| crystal | functional | Hirshfeld partial charge on Si in the reaction product [e] | Hirshfeld partial charge on Ge in the reaction product [e] |
|---|---|---|---|
| homogeneous gas reaction Si(CH3)4 + GeH2 → CH3GeH2Si(CH3)2CH3 (bond insertion) | ωB97X-D3(BJ) | 0.30 | 0.19 |